When Heusler Co2FeSi is calculated with MACE-MPA-0 (machine-learned potential) (remark: without LO-TO splitting), the ω_max(Γ) is 290 1/cm. We ran r2SCAN meta-GGA on Lu3C [Immm] (constrained to the Y3C lattice) and found that its min. optical phonon freq. at Γ (imag. as negative) is 79.35 1/cm. We ran HISS+SOC on MgBeZn2O4 [P3m1] and found that its calculated band-gap energy is 4.56 eV. When NbVMn2 [Fm-3m] is calculated with DFT-LDA, the mean atomic volume is 12.3 Å³/atom.